DFT results

Compound, Space group, Case, Functional, Workfunction [eV]
InPt₆Mg₅, Immm, "(0 0 1) face, 18.8 Å film", GGA-PBEsol, 4.22